Calculated properties

HgNaPS₄ (space group #82); DFT (r2SCAN); calculated smallest direct gap 2.858 eV
Ag₆Au₂Mn (space group #2), uniaxially strained by +1% along [100]; DFT-PBEsol; density of states within about 0.2 eV of the Fermi level 0.347 states/eV per atom; spin polarisation near the Fermi level -19.68 %; largest spin moment on one atom 4.094 μB; energy relative to the unstrained cell 0.320 meV/atom; uniaxial stress, positive in tension 0.659 GPa
ordered VReS₀.₅Te₃.₅ (space group #156); r2SCAN+rVV10; volume 24.8 Å³/atom
Bi₂Li₂O₂SSe (space group #99); evGW0@r2SCAN; calculated band gap 2.39 eV